Simulation summary

Task: estimate the GGA-PBEsol result for the (110) surface of monoclinic RuFeP4 in P2/m (7.3 Å thick).
Answer: surface formation energy 1.74 J/m^2

Q: What does LDA (VWN) give for the (101) surface of tetragonal MnAu4Ag in P4/mmm (9.4 Å thick) (remark: not the ground state; doubtful: it includes the strain energy of another functional's geometry)?
A: The surface formation energy is 1.60 J/m^2.

Task: estimate the r²SCAN result for the (11-20) surface of rhombohedral Ag2Cu5 in R-3m (6.7 Å thick).
Answer: surface formation energy 1.30 J/m^2

Task: estimate the GGA-PBEsol result for the (110) surface of Ba2Ir3O8 in C2/m (11.1 Å film).
Answer: surface formation energy 0.80 J/m^2

Q: What does r²SCAN give for the (100) surface of trirutile nickel antimonate (4.7 Å thick)?
A: The surface formation energy is 1.47 J/m^2.

Task: estimate the DFT-LDA result for the (10-10) surface of trigonal Cu2Al in P-3m1 (14.2 Å thick) (remark: doubtful: it includes the strain energy of another functional's geometry).
Answer: surface formation energy 1.66 J/m^2

Q: What does r²SCAN+rVV10 give for the (100) surface of orthorhombic Ru2AlP in Cmcm (4.6 Å thick)?
A: The surface formation energy is 2.56 J/m^2.

Q: What does HSEsol give for the (100) surface of Y2NBi in P4/nmm (6.8 Å film) (remark: doubtful: it includes the strain energy of another functional's geometry)?
A: The surface formation energy is 1.25 J/m^2.

Task: estimate the GGA-PBEsol result for the (100) surface of tetragonal GaMoO4F in P4/nmm (13.6 Å thick).
Answer: surface formation energy 0.41 J/m^2

Q: What does AM05 give for the (11-20) surface of rhombohedral Co3Cu in R-3m (6.1 Å thick) (remark: doubtful: it includes the strain energy of another functional's geometry)?
A: The surface formation energy is 2.91 J/m^2.

Q: What does GGA-PBEsol give for the (10-10) surface of hexagonal LaRuIn in P-62m (12.9 Å thick)?
A: The surface formation energy is 1.09 J/m^2.

Task: estimate the MACE-MPA-0 (machine-learned potential) result for the (110) surface of PtNi4 in I4/m (8.0 Å film).
Answer: surface formation energy 2.61 J/m^2

Q: What does HSE give for the (10-10) surface of hexagonal NbNi2 in P6_3/mmc (12.3 Å thick) (remark: doubtful: it includes the strain energy of another functional's geometry)?
A: The surface formation energy is 2.27 J/m^2.

Q: What does r²SCAN give for the (110) surface of MgYHgTl in F-43m (7.6 Å film) (remark: doubtful: it includes the strain energy of another functional's geometry)?
A: The surface formation energy is 0.75 J/m^2.

Task: estimate the GGA-PBEsol result for the (001) surface of ScMnGe in P4/nmm (13.4 Å film).
Answer: surface formation energy 1.03 J/m^2

Task: estimate the PET-OMAD-S (machine-learned potential) result for the (100) surface of orthorhombic IrAl3 in Pnma (10.6 Å thick).
Answer: surface formation energy 1.99 J/m^2

Task: estimate the DFT-LDA result for the (010) surface of orthorhombic Ti2ZnGe3 in Amm2 (9.1 Å thick) (remark: doubtful: it includes the strain energy of another functional's geometry).
Answer: surface formation energy 2.17 J/m^2

Q: What does PET-OMat-S (machine-learned potential) give for the (110) surface of tetragonal Sc4TiIn5 in P4/mmm (8.8 Å thick)?
A: The surface formation energy is 0.94 J/m^2.

Task: estimate the PET-MAD-S 1.6 (machine-learned potential) result for the (110) surface of tetragonal LaZnSi in I4_1md (4.5 Å thick).
Answer: surface formation energy 1.21 J/m^2

Task: estimate the MEAM (force field) result for the (111) surface of L12 PtNi3 in Pm-3m (8.3 Å film).
Answer: surface formation energy 1.61 J/m^2

Q: What does PET-OMat-S (machine-learned potential) give for the (100) surface of tetragonal TiFe2Co5 in I4/mmm (9.6 Å thick)?
A: The surface formation energy is 2.26 J/m^2.

Task: estimate the EAM (force field) result for the (110) surface of tetragonal Ti3Mo2Pt in P4/mmm (8.9 Å thick).
Answer: surface formation energy 1.72 J/m^2

Q: What does r²SCAN give for the (100) surface of monoclinic Sr3PdCu in P2_1/m (14.1 Å thick)?
A: The surface formation energy is 0.54 J/m^2.

Task: estimate the HISS result for the (110) surface of ScHf4Rh5 in P4/mmm (4.6 Å film) (remark: doubtful: it includes the strain energy of another functional's geometry).
Answer: surface formation energy 1.57 J/m^2